Relaxed structures from a DFT study of the ligand transfer F* + Al(CH3)3 → CH3* + AlF(CH3)2, which hands CH3 to a top Hf atom (originally bonded to 6 F; already with 2 CH3 in place of as many F) on HfF4(100)

They can include metastable forms and reference structures, such as a clean host or a free molecule. Learned potentials proposed many of the starting structures, and made any amorphous part.

A slab (AlC5F126H15Hf32), relaxed in r2SCAN+rVV10 with the first 54 atoms held:
179
Lattice="12.5099 0 0 -3.1301 12.1119 0 0 0 30" pbc="T T F"
F 6.862 3.337 6
F -0.847 4.198 6.009
F -0.958 9.393 6
F 3.844 10.254 6.009
F 12.185 1.041 6.611
F 3.534 3.062 6.595
F 4.365 7.097 6.611
F 8.224 9.118 6.595
F 9.27 5.714 6.898
F 1.45 11.769 6.898
F 7.005 0.626 7.086
F -0.815 6.682 7.086
F 9.272 3.13 7.294
F 1.452 9.186 7.294
Hf 7.364 2.529 7.61
Hf 10.753 4.718 7.566
Hf -0.456 8.585 7.61
Hf 2.933 10.774 7.566
F 1.586 2.205 8.095
F 6.276 8.261 8.095
F 4.196 5.037 8.199
F 8.885 11.093 8.199
F 5.468 2.561 8.308
F 10.158 8.617 8.308
F 11.482 2.902 8.389
F 3.661 8.958 8.389
Hf -0.117 1.059 8.47
Hf 3.429 3.119 8.461
Hf 4.573 7.115 8.47
Hf 8.118 9.175 8.461
F 7.421 4.031 8.985
F -0.319 5.206 9.028
F -0.399 10.087 8.985
F 4.371 11.262 9.028
F 1.973 4.347 9.243
F 6.662 10.404 9.243
F 10.512 0.708 9.254
F 3.602 1.217 9.28
F 8.157 1.512 9.276
F 6.129 6.044 9.302
F 2.691 6.764 9.254
F 8.292 7.274 9.28
F 0.337 7.568 9.277
F -1.691 12.1 9.302
F 9.638 5.04 9.384
F 1.818 11.096 9.384
F 0.243 1.979 10.409
F 4.248 3.604 10.396
Hf 7.881 5.522 10.368
Hf 1.084 5.927 10.354
F 4.932 8.034 10.409
F 8.938 9.661 10.396
Hf 0.06 11.578 10.368
Hf 5.774 11.983 10.354
F 7.154 0.328 11.416
F 8.661 3.888 11.424
F 0.61 4.199 11.448
F 6.285 4.598 11.41
F 2.774 5.402 11.422
F -0.65 6.35 11.431
F -1.529 10.649 11.405
F 7.466 11.459 11.424
F 4.671 0.378 11.509
F 2.287 0.92 11.512
F 9.421 1.501 11.533
F 9.34 6.44 11.524
F 6.971 6.977 11.518
F 1.642 7.582 11.498
F 0.86 9.975 11.466
F 5.293 10.263 11.456
Hf 0.913 2.278 12.335
F 2.782 3.08 12.349
Hf 4.385 4.426 12.315
Hf 5.608 8.325 12.34
Hf 9.076 10.478 12.299
F 0.009 0.383 12.357
F 4.683 6.451 12.352
F 7.474 9.138 12.35
F 11.422 2.561 12.713
F 3.613 8.631 12.745
F 9.862 8.625 12.706
F 5.167 2.562 12.751
F 10.372 4.753 13.009
Hf 5.967 0.703 13.116
Hf 9.426 2.895 13.108
Hf 10.65 6.775 13.137
F -0.256 8.106 13.056
Hf 1.612 8.909 13.115
F 2.522 10.801 13.125
F 7.549 2.086 13.168
F 0.882 3.638 13.932
F 8.094 4.288 13.906
F 5.685 4.769 13.909
F 5.617 9.668 13.944
F -2.116 10.788 13.9
F 4.524 11.85 13.899
F 4.006 0.511 13.965
F 9.769 1.008 14.042
F 1.648 1.235 14.008
F 3.165 4.865 13.98
F 1.894 7.011 13.995
F 6.322 7.268 14.028
F 0.249 10.208 13.991
F 7.883 10.923 13.998
F -0.276 5.799 14.06
F 8.782 6.613 14.069
F 10.126 3.272 15.021
F -1.687 7.632 15.04
Hf -0.671 11.712 15.044
F 6.058 1.332 15.081
Hf 1.443 5.272 15.105
Hf 7.143 5.684 15.11
F 2.306 9.218 15.08
Hf 6.151 11.35 15.066
F 0.667 0.056 15.998
F 6.791 3.773 16.011
F 2.237 3.602 16.093
F 4.444 10.517 16.104
F 1.144 11.244 16.104
F 8.337 0.747 16.198
F -0.132 4.442 16.245
F 5.458 5.884 16.219
F 0.57 6.9 16.223
F 6.826 9.737 16.188
F -1.064 10.008 16.217
F 8.829 5.166 16.261
F 2.873 5.986 16.357
F 7.563 7.262 16.396
F 7.511 12.078 16.418
F 2.867 1.054 16.453
Hf 6.9 1.991 16.966
F 11.357 2.245 17.026
F 4.85 2.532 17.029
Hf 10.451 4.09 16.982
Hf -0.93 8.081 17.004
Hf 2.633 10.137 16.958
F 3.534 8.347 17.144
F 9.568 8.515 17.147
F 10.856 6.144 17.234
F 8.769 2.882 17.331
F 6.155 0.072 17.404
F 0.949 9.081 17.441
Hf 12.185 0.474 17.821
Hf 2.969 2.573 17.789
Hf 7.614 8.742 17.877
Hf 4.185 6.437 17.996
F 5.751 7.833 18.016
F 1.02 2.212 18.115
F 8.56 10.556 18.09
F 3.321 4.456 18.293
H 5.688 10.173 18.359
F -1.815 11.897 18.547
F 6.712 2.31 18.8
F 10.643 4.073 18.846
H 6.646 5.332 18.858
F -0.957 8.101 18.877
F 3.097 10.176 18.921
H 1.659 6.553 18.985
C 5.668 5.49 19.333
F 8.205 7.736 19.349
F 11.128 0.787 19.358
F 3.521 1.786 19.399
C 2.604 6.885 19.441
C 6.067 10.12 19.381
H 6.763 10.9 19.665
H 5.38 4.543 19.795
H 2.45 7.918 19.752
H 6.238 9.138 19.819
H 5.867 6.196 20.152
H 2.73 6.286 20.35
Al 4.297 10.473 20.406
H 7.896 0.915 20.521
H 6.177 0.605 20.686
C 7.167 0.214 20.932
H 4.293 8.05 21.389
C 3.95 9.043 21.687
H 7.261 0.268 22.022
H 2.894 8.947 21.955
H 4.479 9.293 22.614

A slab (C3F125H9Hf32), relaxed in r2SCAN+rVV10 with the first 54 atoms held:
169
Lattice="12.5099 0 0 -3.1301 12.1119 0 0 0 30" pbc="T T F"
F 6.862 3.337 6
F -0.847 4.198 6.009
F -0.958 9.393 6
F 3.844 10.254 6.009
F 12.185 1.041 6.611
F 3.534 3.062 6.595
F 4.365 7.097 6.611
F 8.224 9.118 6.595
F 9.27 5.714 6.898
F 1.45 11.769 6.898
F 7.005 0.626 7.086
F -0.815 6.682 7.086
F 9.272 3.13 7.294
F 1.452 9.186 7.294
Hf 7.364 2.529 7.61
Hf 10.753 4.718 7.566
Hf -0.456 8.585 7.61
Hf 2.933 10.774 7.566
F 1.586 2.205 8.095
F 6.276 8.261 8.095
F 4.196 5.037 8.199
F 8.885 11.093 8.199
F 5.468 2.561 8.308
F 10.158 8.617 8.308
F 11.482 2.902 8.389
F 3.661 8.958 8.389
Hf -0.117 1.059 8.47
Hf 3.429 3.119 8.461
Hf 4.573 7.115 8.47
Hf 8.118 9.175 8.461
F 7.421 4.031 8.985
F -0.319 5.206 9.028
F -0.399 10.087 8.985
F 4.371 11.262 9.028
F 1.973 4.347 9.243
F 6.662 10.404 9.243
F 10.512 0.708 9.254
F 3.602 1.217 9.28
F 8.157 1.512 9.276
F 6.129 6.044 9.302
F 2.691 6.764 9.254
F 8.292 7.274 9.28
F 0.337 7.568 9.277
F -1.691 12.1 9.302
F 9.638 5.04 9.384
F 1.818 11.096 9.384
F 0.243 1.979 10.409
F 4.248 3.604 10.396
Hf 7.881 5.522 10.368
Hf 1.084 5.927 10.354
F 4.932 8.034 10.409
F 8.938 9.661 10.396
Hf 0.06 11.578 10.368
Hf 5.774 11.983 10.354
F 7.156 0.343 11.405
F 8.679 3.88 11.402
F 0.607 4.209 11.447
F 6.291 4.597 11.432
F 2.781 5.4 11.412
F -0.661 6.371 11.419
F -1.532 10.651 11.405
F 7.448 11.446 11.439
F 4.669 0.387 11.507
F 2.287 0.921 11.51
F 9.436 1.5 11.524
F 9.348 6.441 11.508
F 6.971 6.967 11.537
F 1.616 7.571 11.518
F 0.864 9.977 11.46
F 5.281 10.256 11.455
F -0.01 0.386 12.33
Hf 0.917 2.272 12.323
F 2.788 3.08 12.349
Hf 4.383 4.426 12.312
F 4.685 6.449 12.349
Hf 5.596 8.329 12.341
Hf 9.073 10.482 12.316
F 7.467 9.128 12.356
F 11.43 2.568 12.706
F 3.599 8.626 12.75
F 9.858 8.626 12.715
F 5.186 2.585 12.764
F 10.37 4.752 13.025
Hf 5.963 0.708 13.119
Hf 9.439 2.871 13.097
Hf 10.657 6.777 13.11
F -0.274 8.135 13.096
Hf 1.595 8.937 13.135
F 2.535 10.809 13.124
F 7.561 2.082 13.178
F 8.085 4.306 13.799
F 4.553 11.847 13.844
F 0.887 3.639 13.912
F -2.131 10.822 13.898
F 4.003 0.554 13.961
F 9.788 0.987 14.033
F 1.6 1.248 13.997
F 5.646 4.803 13.97
F 3.161 4.889 13.962
F -0.255 5.805 13.997
F 8.762 6.618 14.002
F 1.893 7.022 13.998
F 5.599 9.648 13.953
F 0.254 10.29 13.968
F 7.861 10.883 14.028
F 6.284 7.249 14.071
F 10.088 3.233 15.021
Hf 7.217 5.648 15.033
F 6.075 1.264 15.08
Hf 1.423 5.261 15.064
F -1.724 7.574 15.055
F 2.227 9.228 15.09
Hf 6.109 11.345 15.076
Hf -0.684 11.785 15.088
F 6.858 3.725 15.901
F 0.659 0.007 16.05
F 4.34 10.541 16.044
F 2.28 3.708 16.085
F -1.038 9.959 16.132
F 8.329 0.743 16.198
F -0.175 4.418 16.156
F 8.862 5.153 16.202
F 0.572 6.839 16.208
F 1.065 11.315 16.198
F 2.881 6.089 16.321
F 7.711 7.304 16.263
F 6.65 9.735 16.263
F 2.823 1.206 16.373
F 7.528 12.05 16.419
F 5.753 5.849 16.492
Hf 6.858 2.003 16.99
F 4.887 2.525 17.027
Hf 10.463 4.051 16.998
Hf -0.877 8.067 16.966
Hf 2.577 10.225 16.992
F 11.42 2.254 17.145
F 3.509 8.344 17.124
F 10.846 6.144 17.215
F 9.63 8.667 17.197
F 8.775 2.884 17.313
F 6.16 0.105 17.446
F 0.933 9.012 17.373
Hf 4.251 6.583 17.736
Hf 7.736 8.656 17.777
Hf 12.113 0.326 17.894
Hf 2.899 2.761 17.901
F 4.091 4.602 18.095
F 5.843 7.863 18.061
F 1.173 1.622 18.179
H 1.448 5.216 18.412
F 7.873 10.526 18.394
F -2.213 11.181 18.496
F 6.793 2.323 18.839
F -0.944 8.04 18.845
C 1.546 4.237 18.899
F 10.499 4.16 18.868
F 2.833 10.104 18.856
H 0.533 3.861 19.06
F 3.644 1.958 19.429
F 11.225 0.859 19.468
H 8.025 6.562 19.59
C 8.132 7.653 19.659
C 3.736 6.883 19.814
H 1.957 4.437 19.896
H 2.658 6.726 19.945
H 9.16 7.855 19.986
H 3.952 7.91 20.123
H 4.239 6.195 20.5
H 7.46 7.983 20.46
